{"formula": "Hf3IrAu2Al3", "sg": "#189", "xc": "SCAN", "calculated energy gap [eV]": 0.00}
{"formula": "Rb2ZrI3Br3", "sg": "#166", "case": "1 GPa", "xc": "DD-r2SCANH", "calculated energy gap [eV]": 3.64}
{"formula": "YHf2NbO8", "sg": "#119", "xc": "HSE06", "calculated energy gap [eV]": 4.25}
{"formula": "CaV2O6", "sg": "#12", "case": "-1.2% (001) biaxial strain", "xc": "DD-r2SCANH", "calculated energy gap [eV]": 5.42}
{"formula": "LuCr2AlO6", "sg": "#146", "case": "at the lattice parameters of ScCr2AlO6", "xc": "HSEsol", "calculated energy gap [eV]": 4.26}
{"formula": "MoRu3Si2", "sg": "P4/mmm", "xc": "r²SCAN", "calculated energy gap [eV]": 0.00}
{"formula": "CoSnBr6", "sg": "#148", "xc": "GW (G₀W₀@r2SCAN)", "calculated energy gap [eV]": 1.67}
{"formula": "Mn2FeGa3", "sg": "#123", "xc": "LDA (VWN)", "calculated energy gap [eV]": 0.00}
{"formula": "Sc5RhPd4", "sg": "P4/mmm", "xc": "LAK", "calculated energy gap [eV]": 0.00}
{"formula": "HfTi3O8", "sg": "R-3m", "xc": "DSH", "calculated energy gap [eV]": 3.53}
{"formula": "Ti3S4SeTe", "sg": "P3m1", "case": "on the lattice of Hf3S4SeTe", "xc": "r2SCAN-L", "calculated energy gap [eV]": 0.00}
{"formula": "ordered SrSe0.25Te0.75", "sg": "#65", "xc": "DSH", "calculated energy gap [eV]": 2.83}
{"formula": "KCrF6", "sg": "#148", "case": "parallel magnetic moments", "xc": "PBEsol", "calculated energy gap [eV]": 0.00}
{"formula": "Cs2Mg2Zn6As3P3", "sg": "C2", "case": "C2 order with 67% unlike pairs", "xc": "r²SCAN", "calculated energy gap [eV]": 0.72}
{"formula": "Sr2CuZn2Sb3", "sg": "#194", "case": "0.5 GPa", "xc": "HSE12", "calculated energy gap [eV]": 0.33}
{"formula": "CO2", "sg": "#62", "xc": "r2SCAN0", "calculated energy gap [eV]": 9.49}
{"formula": "Cs4CdZnPb2", "sg": "C2/m", "xc": "HSE06", "calculated energy gap [eV]": 0.66}
{"formula": "SnGe2SSe5", "sg": "Cm", "case": "+2.4% biaxial strain in the (001) plane", "xc": "AK13", "calculated energy gap [eV]": 1.01}
{"formula": "RuZr5N5", "sg": "#12", "case": "+3% strain along [100], no Poisson relaxation", "xc": "PBEsol", "calculated energy gap [eV]": 0.00}
{"formula": "TaSi5Ge6", "sg": "#21", "xc": "r²SCAN", "calculated energy gap [eV]": 0.00}
{"formula": "Cr2MoTe6", "sg": "#12", "xc": "PBEsol+DMFT", "calculated energy gap [eV]": 0.00}
{"formula": "ordered Mg0.2Zn0.8S0.2Te0.8", "sg": "#119", "case": "+4.5% uniaxial deformation along [110]", "xc": "HSE06", "calculated energy gap [eV]": 2.10}
{"formula": "ordered InP0.5As0.5", "sg": "#6", "xc": "mBJ", "calculated energy gap [eV]": 1.00}
{"formula": "hexagonal WO3", "sg": "P6/mmm", "case": "+2.25% shear strain between [1-100] and [0001]", "experiment": "WO3 (hexagonal, P6/mmm): optical gap = 3.17 eV (nanostructure, hydrothermal nanosheet film grown with 20% ethanol, UV-Vis Tauc plot)", "xc": "HSE06", "calculated energy gap [eV]": 1.71}
{"formula": "Sc4SiO8", "sg": "#12", "xc": "HSE06", "calculated energy gap [eV]": 5.29}
{"formula": "Si2Te3", "sg": "#162", "case": "under +1.5% shear between [1-100] and [11-20]", "experiment": "unstrained Si2Te3 (hexagonal, P-31c): band gap = 1.89 eV", "xc": "HSE06", "calculated energy gap [eV]": 0.00}
{"formula": "AgNi2IO6", "sg": "#146", "case": "+1% (0001) biaxial strain", "xc": "GAM", "remark": "not the ground state", "calculated energy gap [eV]": 0.35}
{"formula": "ZnMoF6", "sg": "#123", "case": "P4/mmm ordered phase, 33% dissimilar pairs", "xc": "r²SCAN", "remark": "doubtful", "calculated energy gap [eV]": 0.00}
{"formula": "Sc2CrMnCSi2", "sg": "Cm", "case": "Cm order with 33% unlike pairs", "xc": "v2-sregTM", "calculated energy gap [eV]": 0.00}
{"formula": "MgPb4S3Se2", "sg": "#139", "xc": "HSE06", "calculated energy gap [eV]": 1.42}
{"formula": "Pd2Pt7AuAg", "sg": "#8", "case": "-0.5% (010) biaxial strain", "xc": "r²SCAN", "calculated energy gap [eV]": 0.00}
{"formula": "BeZnSeTe", "sg": "#160", "xc": "PBEsol0", "calculated energy gap [eV]": 3.13}